{"formula": "CsLaAl2As2", "sg": "Pm", "xc": "PBE", "mean distance from the Cs site to its 5 nearest neighbours [Å]": 3.682}